Calculated properties

According to r²SCAN, Hf8Ti2FeSb5 (space group I422) has a quadrupole coupling size (Ti) of 21.1 MHz, a highest NQR line (Ti) of 4.52 MHz, a field gradient Vzz (Fe) of 2.72 ×10²¹ V/m² and a field gradient's asymmetry (Fe) of 0.00.

At the r²SCAN level, tetragonal Hf8In (space group I4/mmm) shows a volume of 22 Å³/atom.